Computed values

Formula & Theory & Remark & Result \\
\hline
crystalline HfWC2 on amorphous ZrO2 with 4.5 O/nm² between them & r2SCAN with HSE06 band edges & a learned potential made the glass; doubtful & p-type SBH 4.053 eV \\
Al (111) with a Mg(OH)$_2$ (0001) overlayer & r2SCAN+rVV10 & this method missed its lab check & out-of-plane static dielectric constant of the film 4.05 \\